First-principles data

Formula	Space group	System	Theory	Remark	Result
a-Si$_{3}$N$_{4}$ surface (4.3 NH$_{2}$ nm⁻², 4.3 NH nm⁻²)	-	band of the antisymmetric N-C stretch of CH3 bonded to N (mixed with the rock of CH3 bonded to N; the higher in wavenumber of 2 such; 3 modes per cell) at the reacting site after the step N-H* + Hf(NMe2)4 → N-Hf(NMe2)3* + HNMe2, 1.2 nm² cell	PBEsol	one small patch, and a learned potential made the glass; the product may have lower forms	average length of the stretching bonds 1.451 angstrom
interstitial B at the Σ5 (310)[001] symmetric tilt grain boundary in CsCl-type NiAl	-	one B atom per 0.52 nm² of boundary, pulled along its normal at 0 K with the lateral lattice held, 112-site bicrystal 5.7 Å across at its narrowest with boundaries 13 Å apart, strain counted from the clean bicrystal's length, tension positive	RPBE	-	normal traction at 18% strain 19.3 GPa
single H-for-Si substitution 5.1 Å under the mixed Si–Ti termination of Ti$_{5}$Si$_{3}$(0001)	-	H sits at the side of the vacancy, whose formation is included	r2SCAN+rVV10 on rescaled rev-vdW-DF2 geometries	the same calculation in rev-vdW-DF2 missed its lab check on pure metals; the slab may have a lower magnetic state	replacement energy of Si by H, with ½ H$_{2}$(g) as the H source and solid Si as the Si reservoir 3.12 eV
a-InGaO (In:Ga = 1:5)	-	O atom (neighbours Ga at 1.93 Å (which has 5 O), Ga at 1.96 Å (4 O), In at 2.10 Å (6 O), In at 2.28 Å (6 O); 3.58 Å from the defect) at an O vacancy (charge +2; the missing O was bonded to 3 Ga; nearest metals Ga at 1.6 Å, Ga at 2.4 Å, Ga at 3.1 Å, In at 3.3 Å and Ga at 3.6 Å)	LAK ΔSCF on r2SCAN geometries	not checked against measurements; a learned potential made the glass; includes a lasting rearrangement of the glass; without the cell's charged background, about 0.2 eV higher per unit of positive charge	oxygen 1s core-level binding energy minus its mean value in the film without defects 0.18 eV
adsorbate-free α-Al$_{2}$O$_{3}$(1$\bar{1}$02)	-	etch step Cl2(g) → Cl (on 1 Al) + Cl (on 1 O) (Cl2 breaking its Cl-Cl bond), 1.22 nm² cell	r2SCAN+rVV10	not checked against measurements; a lower path may exist	E$_{act}$ (adsorbed reactants → TS) 0.51 eV; relative TS energy (separated reactants = 0) -0.28 eV; E$_{a}$,rev 0.30 eV
amorphous In-Zn oxide (In:Zn = 5:1)	-	O atom (bonded to 3 In at 2.03 to 2.17 Å), defect-free, quenched sample 5	r2SCAN with semicore states	such values missed their lab check; a learned potential made the glass	¹⁷O NMR quadrupolar coupling parameter C_Q 5.44 MHz
amorphous HfO2 with 6.7 F per nm²	-	C atom (bonded to 2 C and O) of intact adsorbed hexafluoroacetylacetone (enol), coverage 0.84 per nm²	r2SCAN ΔSCF on r2SCAN+rVV10 geometries	not checked against measurements; one small patch, and a learned potential made the glass; the surface is metastable, as it has a lower form; a bond of the surface opens	change in carbon 1s binding energy from that of carbon bonded to O and 2 C in gaseous hexafluoroacetylacetone at heavy-atom distances of 1.23, 1.43 and 1.54 Å -1.71 eV; initial-state part of the C 1s shift (relative to C bonded to O and 2 C in gaseous Hhfac, 1.23, 1.43 and 1.54 Å from its heavy neighbours) -0.21 eV; final-state (screening) part of the C 1s shift (relative to C bonded to O and 2 C in gaseous Hhfac, 1.23, 1.43 and 1.54 Å from its heavy neighbours) -1.50 eV
hydroxylated monoclinic ZrO$_{2}$ ($\bar{1}$11) facet with 4.5 μ-OH groups per nm²	-	O atom (bonded to C, and to Zr of the surface) of intact adsorbed RuCpEt(CO)2, coverage 0.75 per nm²	r2SCAN ΔSCF on r2SCAN+rVV10 geometries	not checked against measurements	core-level O 1s binding-energy shift (relative to O bonded to C in gaseous RuCpEt(CO)2) -0.25 eV; initial-state part of the O 1s shift (relative to O bonded to C in gaseous RuCpEt(CO)2) 0.83 eV; final-state (screening) part of the O 1s shift (relative to O bonded to C in gaseous RuCpEt(CO)2) -1.08 eV
a-GaZnO (Ga:Zn = 2:1)	-	O atom (neighbours Ga at 1.84 Å (which has 4 O), Ga at 1.87 Å (4 O), Zn at 1.93 Å (4 O)), defect-free, quenched sample 5, 1 eV broadening, energy scale calibrated to ZnO's measured peak	LAK with a full core hole on r2SCAN geometries	not checked against measurements; a learned potential made the glass	oxygen K-edge photoabsorption cross section at peak 1 of 2 1.05 Mb; O K-edge absorption cross section at the 2nd of 2 peaks 0.87 Mb
Pd$_{2}$Si (dipalladium silicide)	P$\bar{6}$2m, No. 189	freestanding nanowire (growth direction [2$\bar{1}$$\bar{1}$0], diameter 0.87 nm), 27 atoms per repeat, as Pd18Si9, 300 K, current along the wire	RPBE on rescaled r2SCAN geometries	not checked against measurements; partly reconstructed from the ideal cut; very sensitive to the Fermi level	Sharvin conductance at a Fermi-level offset of -0.2 eV 2.62 G₀; Sharvin conductance at a Fermi-level offset of -0.1 eV 1.64 G₀; Sharvin conductance at a Fermi-level offset of +0.1 eV 5.10 G₀; Sharvin conductance at a Fermi-level offset of +0.2 eV 3.04 G₀
a Si dangling bond (backed by two Si and one Ge) with added O near the interface of SiO2 on Si0.5Ge0.5(001) strained to Si	-	0.8 Å into the Si0.5Ge0.5 from interface 2	r²SCAN	one site in one model; shallow levels aren't counted; a lower structure may be missing; the passivant also bonds to other atoms	charge state with the lowest formation energy at every Fermi level in the Si$_{0.5}$Ge$_{0.5}$ gap -1 e
amorphous SiO$_{2}$ with free surface OH in reconstructed form, with HCl added at 0.7 per nm²	-	recoil ejection of Cl from the surface, kick along the outward normal to the Cl atom, which has 1 Cl-Si bond to the surface and lies 0.33 Å below the highest atom, 1.45 nm² cell at 0 K	r2SCAN+rVV10 on r2SCAN geometries	not checked against measurements; a learned potential made the glass	energy to remove a neutral Cl atom to infinity without relaxation 5.12 eV